DFT results

| Compound | Symmetry | Case | Method | Remark | Result |
|---|---|---|---|---|---|
| amorphous InGaZnO_x (In/Ga/Zn molar ratio 2/2/1) | - | Ga atom (bonded to 5 O at 1.87 to 1.98 Å), non-defective cell, melt-quench realization 8 | r2SCAN | such values missed their lab check; a learned potential made the glass | quadrupole coupling C_Q of ⁷¹Ga 5.9 MHz; field-gradient asymmetry η 0.40 |
| the gas-phase dissociation SeCl(NH2)⁻ (in loosely held pieces) → Se(NH2)⁻ + Cl | - | - | ωB97M-V//ωB97X-D3(BJ) | not checked against measurements | dissociation energy at 0 K 3.00 eV |
| niobium disilicide (NbSi₂) | P6₂22, hexagonal | isolated 0.37 nm thick (101̄0) slab, 5 atomic planes, both surfaces truncated at the Si plane 0.66 Å above the next Si plane, current in the [12̄10] direction at 300 K | PBEsol on rescaled r2SCAN geometries | not checked against measurements | ballistic conductance per width 3.18 G₀/nm; ballistic conductance per cross-sectional area 0.670 ×10¹⁵ S/m²; ratio to the bulk's ballistic conductance per area 1.86; ratio to the bulk's conductivity (at the same constant relaxation time) 2.44 |
| gas-phase dissociative ionization e⁻ + SiMeF2 → SiF2 + CH3⁺ + 2 e⁻ | - | - | B2GP-PLYP-D3(BJ)//ωB97X-D3(BJ) | not checked against measurements | thermochemical threshold energy at 0 K 11.57 eV |
| the gas-phase reaction Si(CH3)3(OCH3) + SiH3OH → Si(CH3)3(OSiH3) + CH3OH | - | second reactant: a molecular model of a lone silanol, in its smallest model; surface modeled: silica | transition-state theory with Eckart tunneling on CCSD(T)//ωB97X-D3(BJ) | not checked against measurements | log10 of the rate constant in cm³ molecule⁻¹ s⁻¹ (100 °C, high-pressure limit) -30.6; log10 of the rate constant in cm³ molecule⁻¹ s⁻¹ (200 °C, high-pressure limit) -27.4; log10 of the rate constant in cm³ molecule⁻¹ s⁻¹ (300 °C, high-pressure limit) -25.3; log10 of the rate constant in cm³ molecule⁻¹ s⁻¹ (400 °C, high-pressure limit) -23.9 |
| gas-phase dissociative electron attachment e⁻ + BCl2(OMe) → BCl2⁻ + OCH3 | - | - | B2GP-PLYP-D3(BJ)//ωB97X-D3(BJ) | not checked against measurements | thermochemical threshold energy at 0 K 4.57 eV |
| dissociation step cyclo[C(CH₂CH₃)(SiI₂)CHCHCHCH]_ads → CpEt_ads + SiI₂_ads on the NiSi(111) slab with Ni and Si in its terminating layer | - | - | optB88-vdW//rev-vdW-DF2 | not checked against measurements; the surface itself rearranges; a bond is so stretched that an adsorbate may be little more than its pieces | reaction energy (each species adsorbed separately) -0.58 eV |
| ferroelectric orthorhombic hafnium oxide | - | interstitial Au diffusion, path: the lowest for long-range travel along one line, charge +3 | PBEsol | a rival form or path lies close; not checked against measurements | lowest principal value of the saddle's elastic dipole less the ground state's orientation average (positive if it expands the crystal) -15.6 eV; middle principal value of the saddle's elastic dipole less the ground state's orientation average (positive if it expands the crystal) -0.2 eV; highest principal value of the saddle's elastic dipole less the ground state's orientation average (positive if it expands the crystal) 19.0 eV |
| transition state of the gas-phase ligand exchange Cu(dmap)2 + AlH3 → CuH(dmap) + AlH2(dmap) | - | doublet path; dmap: 1-dimethylamino-2-propoxide | ωB97X-D3(BJ) | - | Al-O distance (forming bond) 1.79 Å; Al-O Mayer bond order (forming bond) 0.79 |
| CuAu-I ordered InGaAs2 | P-4m2 | Ir on Ga's site, net spin 0 μB at charge +2 and 1 μB at charge +1 | HISS | such values missed their lab check | vertical emission energy if radiative (electron capture at charge +2) 0.71 eV; vertical photoionization energy (hole release from charge +2) 0.23 eV |
| amorphous Al₂O₃ with 7.2×10¹⁴ OH/cm² | - | tricarbonyl(1,3-cyclohexadiene)ruthenium adsorbed, 1.11 nm² supercell | transition-state theory on rev-vdW-DF2//r2SCAN+rVV10 | not checked against measurements; one patch of a glass that a learned potential made; the slab has a lower form | Arrhenius activation energy of molecular desorption (250 °C) 0.68 eV; log10 of the rate constant of molecular desorption in s⁻¹ (150 °C) 10.2; log10 of the rate constant of molecular desorption in s⁻¹ (250 °C) 11.8; log10 of the rate constant of molecular desorption in s⁻¹ (350 °C) 12.8 |
| MgF₂(110) | - | reaction Mg* + NH3(g) → Mg(NH3)* at a top Mg atom (originally bonded to 5 F), 1.58 nm² surface cell | ωB97M-V//r2SCAN+rVV10 | not checked against measurements | reaction energy of the ligand's uptake -1.37 eV |
| alpha-quartz silica | - | Al-F pair (Al_Si–F_O), C1-symmetric defect with net charge 0 | r2SCAN | - | mean distance from Al to 3 O neighbours (for the defect's Al) 1.693 Å; bond length F-Si (at the defect) 1.656 Å; net spin moment 0 μB |
| Al(CH₃)₂ClF* → Al(CH₃)₂F* + Cl* on Al/Rh-terminated RhAl(110) | - | - | RPBE//rev-vdW-DF2 | - | activation barrier from the adsorbed reactant 0.41 eV |
| Si_W substitutional defect in amorphous W₂N | - | averaged over sites | r2SCAN | not checked against measurements; a learned potential made the glass; some hops end in hardly any well; sites were chosen for an easy hop of the host's atom | barrier to hop into a neighbouring W vacancy 1.26 eV |
| clean Si(001) 2×1 | - | reaction GeH4(g) → GeH3* + H* (dissociative adsorption) at facing atoms of two dimer rows (bare Si and bare Si), 2.36 nm² surface cell | rev-vdW-DF2//r2SCAN+rVV10 | not checked against measurements; a state with two lone dangling bonds may have a lower, spin-polarized form | reaction energy (from the separated reactants to the product) -1.75 eV |
| molybdenum disilicide (MoSi₂) | I4/mmm, tetragonal | Ni diffusion by exchange with a vacancy, on the Si sublattice, in a pair with one Si vacancy | r2SCAN | this method missed its lab check; may not be converged with the cell's size | activation energy of diffusion at a fixed vacancy concentration 0.87 eV |
| gas-phase reaction BiCl3 + HF → BiFCl2 + HCl | - | - | r2SCAN-D4//PBE0-D3(BJ) | not checked against measurements; the saddle lies below the separated products; the barrier from the reactants' complex may be much higher | activation enthalpy at 298 K (one step, from separated reactants) 19.4 kJ/mol |
| polar orthorhombic Pca2₁ HfO₂ with Y on an Hf site paired with a vacant O site at the 180° domain wall on (100) | - | with tetragonal displacements continuing across the wall and no slip of the polar layers, defect associate of charge +1 occupying (0, 0, 0) and (0.25, -0.25, 0.25) in reduced coordinates of the nonpolar parent, 3-fold coordinated oxygen site, 51 Å² of wall per associate | PBEsol on r2SCAN+rVV10 geometries | not checked against measurements; the defect changes its form as the wall passes; uncorrected for its images' field, which can attract the wall | size of its energy difference between the two domains 0.134 eV |
| InGaZnO₄ in the amorphous state | - | Ga atom (bonded to 4 O; 3.55 Å from the defect) at an O vacancy holding one H (charge +1; as H on metal; the missing O was bonded to 2 In, 1 Ga and 1 Zn; nearest metals In at 2.0 Å, Zn at 2.1 Å, Ga at 2.2 Å, In at 2.8 Å and Zn at 3.2 Å) | r2SCAN | such values missed their lab check; a learned potential made the glass; the sign means little, as η is near 1 | quadrupole coupling C_Q of ⁷¹Ga 24.7 MHz; field-gradient asymmetry η 0.90 |
| interstitial oxygen just below the silicon-terminated (112) surface of tetragonal WSi₂ | - | least tightly bound of 8 adsorbed O per cell (9.7 per nm²), incorporated at its most favorable site 2.15 to 4.3 Å into the slab, with the others kept on the surface | RPBE on rescaled rev-vdW-DF2 geometries | the same calculation in rev-vdW-DF2 missed its lab check on pure metals; the layer reconstructs the surface, and other reconstructions may be lower | energy relative to O on the surface 4.41 eV |
| a-In-Zn-O (cation ratio In:Zn = 5:1) | - | In atom (bonded to 5 O; to 6 O without the defect; 2.80 Å from the defect) at an O vacancy (charge +2; the missing O was bonded to 4 In and 1 Zn; nearest metals Zn at 2.2 Å, In at 2.5 Å, In at 2.6 Å, In at 2.7 Å and In at 2.8 Å) | r2SCAN | such values missed their lab check, which had only other elements; a learned potential made the glass; the sign means little, as η is near 1 | quadrupole coupling C_Q of ¹¹⁵In 201 MHz; field-gradient asymmetry η 0.90 |
| gas-phase reaction Bi(OSiMe3)3 → Bi(OSiMe3)2 + OSiMe3 | - | - | ωB97M(2)//PBE0-D3(BJ) | not checked against measurements | bond dissociation enthalpy at 298 K 360.9 kJ/mol |
| slab model of the monoclinic Hf₀.₅Zr₀.₅O₂ (001) surface (P21/c, free-standing, 2 cation layers) | - | layered Hf/Zr ordering, 2 adsorbed H₂O per face, 27 Å² surface cell | r2SCAN+rVV10 | not checked against measurements | surface stress along the cell's 5.11 Å edge (positive if tensile) 0.30 N/m; surface stress perpendicular to the cell's 5.11 Å edge (positive if tensile) 1.66 N/m; magnitude of the shear surface stress along the cell's 5.11 Å edge 0.92 N/m |